First-principles data

* MoTa3O8 [Cm]: DFT-PBE calculated density 7.936 g/cc, average distance from each atom to its closest neighbor 1.967 Å, lattice constant a 12.15 Å, cell parameter along the b axis 4.102 Å, c lattice constant 6.704 Å, conventional-cell β 106.3 deg
* LaPd₃Pt₂ [P6/mmm, No. 191]: DFT-PBEsol calculated density 12.97 g/cc, average distance from each atom to its closest neighbor 2.745 Å, lattice constant a 5.360 Å, c lattice constant 4.365 Å, average distance between Pd and its 6 nearest neighbours 2.677 Å, average distance between Pt and its 6 nearest neighbours 2.675 Å
* ScGa₃O₆ [R3, No. 146]: DFT-PBEsol calculated density 5.701 g/cc, average distance from each atom to its closest neighbor 1.946 Å, lattice constant a 5.084 Å, c lattice constant 13.67 Å, average distance between Sc and its 6 nearest neighbours 2.108 Å, average distance between Ga and its 6 nearest neighbours 2.015 Å
* Cs₂RbSn₃I₉ [P3̄m1, No. 164]: DFT-PBE calculated density 4.147 g/cc, average distance from each atom to its closest neighbor 3.392 Å, lattice constant a 8.873 Å, c lattice constant 10.86 Å, average distance between Cs and its 12 nearest neighbours 4.441 Å, average distance between Rb and its 12 nearest neighbours 4.425 Å
* Cd₂MgZnS₂Se₂ [Fmm2, No. 42]: DFT-PBE calculated density 4.364 g/cc, average distance from each atom to its closest neighbor 2.474 Å, lattice constant a 8.294 Å, cell parameter along the b axis 8.362 Å, c lattice constant 11.78 Å, average distance between Zn and its 4 nearest neighbours 2.438 Å
* TiNbCN [I4̄m2, No. 119]: DFT-PBEsol calculated density 6.770 g/cc, average distance from each atom to its closest neighbor 2.136 Å, lattice constant a 4.338 Å, c lattice constant 8.695 Å, average distance between N and its 6 nearest neighbours 2.187 Å, average distance between C and its 6 nearest neighbours 2.155 Å
* In₅GaAs₂N₄ [Cm, No. 8]: DFT-PBE calculated density 6.208 g/cc, average distance from each atom to its closest neighbor 2.193 Å, lattice constant a 6.576 Å, cell parameter along the b axis 11.19 Å, c lattice constant 6.576 Å, conventional-cell β 110.0 deg
* AlIn₂GaTe₄ [I222, No. 23]: DFT-PBEsol calculated density 6.182 g/cc, average distance from each atom to its closest neighbor 2.862 Å, lattice constant a 6.859 Å, cell parameter along the b axis 8.058 Å, c lattice constant 8.133 Å, average distance between In and its 4 nearest neighbours 3.102 Å
* Zn₄SO₃ [P4̄3m, No. 215]: DFT-PBE calculated density 5.061 g/cc, average distance from each atom to its closest neighbor 2.065 Å, lattice constant a 4.821 Å, average distance between O and its 4 nearest neighbours 2.037 Å, average distance between S and its 4 nearest neighbours 2.260 Å
* LaTh₃Zn₂ [Fmm2, No. 42]: DFT-r2SCAN calculated density 9.820 g/cc, average distance from each atom to its closest neighbor 3.049 Å, lattice constant a 5.463 Å, cell parameter along the b axis 10.90 Å, c lattice constant 10.96 Å, average distance between Th and its 15 nearest neighbours 3.615 Å
* YTh₃P₈ [Pm, No. 6]: DFT-PBEsol calculated density 7.001 g/cc, average distance from each atom to its closest neighbor 2.726 Å, lattice constant a 6.885 Å, cell parameter along the b axis 3.765 Å, c lattice constant 9.450 Å, conventional-cell β 90.39 deg
* TiSi₃C₄ [P4̄3m, No. 215]: DFT-PBEsol calculated density 3.405 g/cc, average distance from each atom to its closest neighbor 1.914 Å, lattice constant a 4.446 Å, average distance between Si and its 4 nearest neighbours 1.901 Å, average distance between Ti and its 4 nearest neighbours 2.001 Å